Calculated properties

crystal  space group  method  theoretical band gap [eV]
TaVGe  Fmmm  GGA-PBEsol  0.00
BAlIn2N3P  Amm2  PBEsol+D3(BJ)  0.18